amorphous Al2O3 film surface with an areal OH density of 7.2/nm², reaction [CH3S]* + MoO2Cl2 → Cl* + [CH3S]MoO2Cl at a full inhibitor layer of methanethiol (bound by MeSH + OH* → CH3S* + H2O; 4.5 per nm²), 1.11 nm² supercell by r2SCAN+rVV10 (remark: an unconfirmed saddle; one patch of a glass that a learned potential made; the slab has a lower form) -> Bader partial charge on the reacting Al atom in the transition-state structure 2.56 e, Bader partial charge on the reacting S atom in the transition-state structure -0.47 e, Bader partial charge on the reacting Mo atom in the transition-state structure 2.37 e, Bader partial charge on the reacting Cl atom in the transition-state structure -0.73 e